* MgZn2O3 (space group P3m1), (10-10) in-plane biaxial strain of -1.5%: DFT (PBE) c-axis lattice parameter 15.51 angstrom, calculated density 4.627 g/cm^3, average nearest-neighbor distance 1.988 angstrom, distance from zinc to the closest atom in its first coordination shell 1.993 angstrom, longest Zn–X distance (X = first-shell neighbor) 2.012 angstrom, ε⊥ (normal to the (10-10) plane) 1.547 %
* MgAs2TiS6 (space group R3): AM05 (remark: doubtful) directionally averaged hole effective mass (harmonic mean) 0.869 m₀
* Li2BiAsF12 (space group P-1), +0.5% uniaxial strain along [001]: vdW-DF (remark: doubtful) electron effective mass 2.05 m₀
* RbC8 (space group P6/mmm), -2% uniaxial strain along [0001]: DFT-LDA cell parameter a 4.936 angstrom, c-axis lattice parameter 5.399 angstrom, calculated density 2.647 g/cm^3, average nearest-neighbor distance 1.606 angstrom, distance from carbon to the closest atom in its first coordination shell 1.425 angstrom, longest C–X distance (X = first-shell neighbor) 1.425 angstrom
* MoCr2Sn6 (space group C222): PET-OMat-S (machine-learned potential) (remark: not the ground state) volume per atom 21.3 Å^3/atom
* LiFeO2 (lithium iron(III) oxide) (space group P6_3mc), (0001) in-plane biaxial strain of +0.75%: DFT (PBE) (remark: not the ground state; doubtful) density of electronic states g(E) within roughly 0.2 eV on either side of the Fermi level 0.580 states/eV per atom
* B2AsSb (space group P3m1), -2.4% biaxial strain in (0001), no Poisson relaxation: HSE06@PBE calculated electronic band gap 1.12 eV
* CdSc2S4 (space group Fd-3m): PET-OMat-S (machine-learned potential) ΔEf -1.57 eV per atom
* Sn3Ge3P8 (space group R3): SevenNet-l3i5 (machine-learned potential) (remark: without LO-TO splitting) top zone-centre optical mode 323 cm-1
* HgGe4S5 (space group I4/mmm): PET-OMat-S (machine-learned potential) lowest zone-centre optic mode frequency (negative when imaginary) -116.5 cm-1
* BeCd4Se2Te3 (space group Cm), -2% strain applied along the [001] axis: DFT (PBEsol) volume per atom 28.7 Å^3/atom
* Hf3Ta2Al3 (space group P6_3/mcm): DFT (PBEsol) ΔEf -0.31 eV per atom